zinc-blende SiGe [F-43m], (110) surface, 21.8 Å film, hydrogen-capped by r2SCAN+rVV10 -> calculated smallest direct gap 0.979 eV
Ni6CuIn5 [Pmm2] by rSCAN -> density of states within about 0.4 eV of the Fermi level 0.485 states/eV per atom
tetragonal ZrAl3, (100) slab, 4.0 Å thick by DFT (PBEsol) -> mean distance to the nearest neighbour 2.730 Å, distance between the film's outermost nuclei 2.943 Å, shortest distance between two atoms 2.607 Å
InB3P2Sb2 [R3m], (11-20) surface, 9.3 Å film by DFT (PBE) -> electron affinity 4.35 eV